a-Al0.56Zr0.39Hf0.05O1.72; r2SCAN+rVV10 (remark: a learned potential made the glass); phonon heat capacity Cv(500 K) in the harmonic approximation: 0.670 J g⁻¹ K⁻¹; phonon heat capacity Cv(600 K) in the harmonic approximation: 0.699 J g⁻¹ K⁻¹
a-Zr0.43Si0.29Y0.28O1.86; r2SCAN+rVV10 (remark: a learned potential made the glass); average Z*(O): -2.22 e; average Z*(Si): 3.44 e; average Z*(Y): 3.82 e; average Z*(Zr): 4.84 e